First-principles data

Q: What does DFT-LDA give for La-doped monoclinic HfO2 (P21/c) with La on 6.25% of cation sites and charge-compensating vacancies on 1.56% of O sites (epitaxially strained to the (111) plane of the polar phase at -3% biaxial strain, in its own lowest-energy orientation, single Hf30La2O63 SQS) (remark: not checked against measurements)?
A: The shortest cell edge in the pseudocubic setting is 5.041 Å, the intermediate pseudocubic lattice constant is 5.073 Å and the max(a_pc, b_pc, c_pc) is 5.215 Å.

Q: What does PBEsol (partly with r²SCAN force constants) + T-matrix and Boltzmann transport give for tantalum at the aluminum position in AlAs (neutral defect with 2 unpaired electrons, concentration 1 × 10²⁰ cm⁻³) (remark: the same calculation in r2SCAN missed its lab check; leaves out scattering by the defect's spin or reorientation)?
A: The lattice thermal conductivity κ_L at 300 K in the mass-only approximation for defect scattering is 27.6 W/(m K) and the lattice thermal conductivity at 300 K with defect scattering from force-constant changes only is 44.1 W/(m K).

Task: estimate the DFT (r2SCAN) result for interstitial H next to interstitial H in ZrSiO4 in I41/amd (in its lowest form at each charge) (remark: the pair may not be bound; not checked against measurements).
Answer: defect relaxation volume in charge state -2 at E_F = E_VBM 6.8 Å³, relaxation volume in charge state -2 with the Fermi level at the conduction band minimum -2.1 Å³, slope of defect formation energy vs. (001) biaxial tensile strain, charge state -2, Fermi level at VBM -88 meV/%, rate of change of the formation energy with uniaxial-stress tensile strain along [100], q = -2, Fermi energy at the valence band edge, lowest value over orientations -71 meV/% and strain coefficient of the formation energy (tension positive) for uniaxial loading along [100] with free lateral relaxation, most positive over orientations, charge -2, Fermi level at E_V -14 meV/%

Task: estimate the r²SCAN on r²SCAN+rVV10 geometries result for an N atom (in C9H17N2Zr; bonded to 2 C and Zr; N-C 1.44 to 1.46 Å, N-Zr 2.05 Å) of reacted ZrCp(NMe2)3 (split into C9H17N2Zr (on O) and C2H6N (on Si)) on dried amorphous SiO2 surface with strained, exposed Si and a free OH density of 1.4 nm⁻² (θ = 0.69 nm⁻²) (remark: one small patch, and a learned potential made the glass; the surface is metastable, as it has a lower form; other products may be lower).
Answer: net Bader charge of the nitrogen atom in the ground state -1.28 e, final-state partial charge on N from Bader analysis, including the charge of the core hole -1.21 e and adsorbate Bader electron gain in the core-hole state (overstates charge transfer) 0.11

Q: What does hybrid DFT (HSE06) give for orthorhombic Cd2PdSr in Cmcm (r²SCAN meta-GGA geometry, axes labelled b, c, a from longest to shortest)?
A: The areal ballistic conductance for transport normal to the (001) plane is 0.604 ×10¹⁵ S/m², the areal ballistic conductance for transport normal to the (100) plane is 0.482 ×10¹⁵ S/m², the areal ballistic conductance for transport normal to the (010) plane is 0.329 ×10¹⁵ S/m², the areal ballistic conductance for transport normal to the (110) plane is 0.488 ×10¹⁵ S/m², the areal ballistic conductance for transport normal to the (101) plane is 0.537 ×10¹⁵ S/m² and the areal ballistic conductance for transport normal to the (011) plane is 0.534 ×10¹⁵ S/m².

Task: estimate the PBEsol ΔSCF on r²SCAN+rVV10 geometries result for a C atom (in C5H13O2Si; bonded to 2 H, C and Si) of the adsorbed product of the step Si-H* + Si(nPr)(OMe)3 → Si-Si(nPr)(OMe)2* + MeOH on H-covered Si(100)-p(2×1) with all dimers doubly occupied (one H per dimer Si) (θ = 0.85 nm⁻²) (remark: its lab check passed, but had no case like this; the product may have lower forms).
Answer: E_B(C 1s) (adsorbate-free surface E_vac = 0, calibrated to one experimental line) 288.91 eV

Q: What does RPBE ΔSCF on r²SCAN+rVV10 geometries give for an O atom (bonded to H and C, and to Ru of the surface; donating an H bond to O) of intact adsorbed BuOH on Ru(0001), with a quarter layer of O in hcp hollows (2×2) (coverage 0.99 per nm²) (remark: not checked against measurements)?
A: The core-level O 1s binding-energy shift (relative to O bonded to H and C in gaseous BuOH, after adding the adsorbate-free surface's work function) is -0.71 eV.

Q: What does ωB97X-D3(BJ) give for gaseous IrCp(NMe3)⁺ (doublet, rearranged, cation of: (cyclopentadienyl)(trimethylamine)iridium)?
A: The zero-point energy is 5.677 eV.

Q: What does r²SCAN+rVV10 with spin–orbit coupling give for an adatom of Pd on free-standing monolayer 1T-HfS2 (remark: depends on the cell's size; such values missed their lab check)?
A: The (2+/+) thermodynamic transition level above the valence band edge is -0.46 eV, the (2+/+) thermodynamic transition level below the conduction band edge is 2.02 eV and the charge-state transition energy E(+2/+1) on the absolute vacuum scale is -7.10 eV.

Q: What does scalar-relativistic Hartree-Fock give for a single gas-phase pair of neutral Rh and Ag atoms (lowest electronic state found, head-on collision, vs. center-of-mass energy) (remark: not checked against measurements)?
A: The internuclear separation at closest approach for E = 1000 eV is 0.700 Å and the internuclear separation at closest approach for E = 3000 eV is 0.502 Å.

Task: estimate the HSE06 (relaxed in HSE06) result for absorbed moisture (a single H2O, molecular or as two -OH groups) in amorphous indium-gallium-zinc oxide with a metal atom ratio of 5:1:6 (at a site beside a void where it rests at charge 0 as two hydroxyls, with O bonded to In at 2.18 Å, In at 2.29 Å, In at 2.34 Å, and O bonded to Zn at 1.98 Å, In at 2.18 Å) (remark: a learned potential made the glass; not checked against measurements, and a related check on crystals missed; one site in one model; includes a lasting rearrangement of the glass).
Answer: ΔE(molecule → 2 OH) -0.42 eV

Task: estimate the RPBE ΔSCF on r²SCAN+rVV10 geometries result for a C atom (bonded to 2 H, N and C) of intact adsorbed BuNH2 on bare TiN(100) (coverage 0.86 per nm²) (remark: not checked against measurements; the hole is probably overscreened in this small cell).
Answer: core-level C 1s binding-energy shift (relative to C bonded to 2 H, N and C in gaseous BuNH2, after adding the adsorbate-free surface's work function) -1.28 eV

Q: What does HSE06 on r²SCAN geometries give for an In atom (neighbours O at 2.08, 2.13, 2.13, 2.15, 2.16 and 2.56 Å; nearest metal Zn at 2.99 Å; 4.53 Å from the defect) at an O vacancy holding one H (charge 0; as H on metal; the missing O was bonded to 1 In and 3 Zn; nearest metals Zn at 1.9 Å, Zn at 2.2 Å, In at 2.2 Å, Zn at 2.4 Å and Zn at 3.2 Å) in a-InGaZnO (In:Ga:Zn = 2:1:3) (remark: a learned potential made the glass; it may ionize in a larger cell; this form is never the stable one in HSE06)?
A: The local s spin magnetization inside the PAW sphere is 0.003 electrons, the p-electron spin moment of the atom within its PAW sphere is 0.003 electrons and the net spin of d character in the atom's projector augmented-wave sphere is 0.001 electrons.

Task: estimate the DFT (r2SCAN) result for interstitial zinc in monoclinic Al7ScN8 in Cm (alloy with an ordered atomic arrangement).
Answer: Q_Bader(Zn), q = +2 0.96 e, Q_Bader(Zn), q = 0 -0.21 e, Q_Bader(Zn), q = -1 -0.64 e and Q_Bader(Zn), q = -2 -1.09 e

Task: estimate the PBEsol ΔSCF on r²SCAN+rVV10 geometries result for a C atom (bonded to 3 F and C) of gaseous 2,2,2-trifluoroethanol (CF3CH2OH) (isolated, in vacuum).
Answer: carbon 1s ionisation energy referred to the vacuum level and calibrated against one measured line 298.32 eV and ΔE_B(C 1s) relative to C bound to 4 H in CH4(g) 7.48 eV

Q: What does r²SCAN+rVV10 give for the reaction O-SnMe3* + H2O → O-SnMe2(OH)* + CH4 (co-reactant's ligand exchange; following O-H* + SnMe4 → O-SnMe3* + CH4; the grafted Sn is bonded to one O of the surface) on amorphous InGaZnO4 with 6.9 OH/nm² (1.16 nm² supercell) (remark: one patch of a glass that a learned potential made)?
A: The R(H-C) in the transition-state geometry, new bond is 1.46 Å, the R(Sn-O) in the transition-state geometry, new bond is 2.15 Å, the TS bond length of the O–H bond that is cleaved is 1.18 Å, the TS bond length of the Sn–C bond that is cleaved is 2.50 Å and the minimum possible magnitude of the imaginary frequency at the saddle point is 1238 cm-1.

Q: What does harmonic transition-state theory on RPBE//rev-vdW-DF2 give for the reaction Cu(CH3C(O)CHC(CH2)O)(acac)* → Cu(acac)* + CH3C(O)CHC(CH2)O* on Al-terminated θ-CuAl2(001) (acac: acetylacetonate) (remark: the surface itself rearranges)?
A: The log10 of the reverse rate constant in s⁻¹ at 300 °C, per site at unit coverages is 1.7.

Task: estimate the HISS result for one added water molecule (whole or as two hydroxyls) in amorphous In-Zn oxide (In:Zn = 1:2) (at a site beside a void where it rests at charge 0 as two hydroxyls, with O bonded to Zn at 2.07 Å, Zn at 2.09 Å, In at 2.19 Å, and O bonded to Zn at 2.17 Å, In at 2.20 Å, Zn at 2.21 Å, Fermi level at the conduction band minimum, against water vapour) (remark: a learned potential made the glass; not checked against measurements, and a related check on crystals missed; without dispersion; one site in one model).
Answer: ΔE_f (charge 0) -0.86 eV

Q: What does r²SCAN with spin–orbit coupling + Boltzmann transport with a constant mean free path give for Hf2PdH2 in I4/mmm (r2SCAN structure) (remark: not checked against measurements)?
A: The transverse ordinary magnetoresistance Δρ/ρ_0 (three-axis mean, B × mean free path = 100 T·nm) is 0.86 %, the transverse ordinary magnetoresistance Δρ/ρ_0 (three-axis mean, B × mean free path = 1000 T·nm) is 32 %, the orbital Δρ/ρ (B ∥ I, three-axis average, Bℓ = 100 T nm) is 0.36 % and the orbital Δρ/ρ (B ∥ I, three-axis average, Bℓ = 1000 T nm) is 12 %.

Q: What does DD-PBE0 on HSE06 geometries give for fluorine at the oxygen position in monoclinic ZrO2 in P21/c (S = 1/2 center of charge 0 and roughly C1 symmetry, on the O site coordinated by 3 Zr at 2.09 Å on average)?
A: The net unpaired spin on all fluorine atoms combined is 0.01 electrons, the net unpaired spin on all oxygen atoms combined is 0.30 electrons and the net unpaired spin on all zirconium atoms combined is 0.69 electrons.

Task: estimate the rev-vdW-DF2 result for the reaction ring-C5* → CCCCC* on Mo(110) (ring-C5: a ring of bare carbon atoms) (remark: this method missed its lab check).
Answer: activation energy (E_a) relative to the adsorbed reactant state 0.36 eV

Q: What does HSE06-D3(BJ)//r²SCAN+rVV10 give for the reaction Hf* + F* + HBr(g) → HfBr* + HF(g) at the added Hf atom (originally bonded to 6 F) on HfF4(100) with one added HfF4 unit (1.52 nm² cell) (remark: not checked against measurements)?
A: The ΔE_rxn for the ligand-uptake step is 0.16 eV.

Task: estimate the LAK on r²SCAN geometries result for a Zn atom (bonded to 4 O; 2.05 Å from the defect) at an O vacancy (charge +2; the missing O was bonded to 2 In, 1 Ga and 1 Zn; nearest metals Zn at 2.0 Å, Ga at 2.4 Å, In at 2.4 Å, In at 2.4 Å and Zn at 3.2 Å) in a-InGaZnO (In:Ga:Zn = 2:1:2) (remark: such values missed their lab check; a learned potential made the glass; includes a lasting rearrangement of the glass).
Answer: ⁶⁷Zn quadrupolar coupling constant C_Q 30.9 MHz

Task: estimate the r²SCAN-D4//ωB97X-D3(BJ) result for gaseous Ru(iPrCp)2 (name: bis(isopropylcyclopentadienyl)ruthenium) (remark: an electronic state is unsure).
Answer: ionisation energy (vertical) 6.95 eV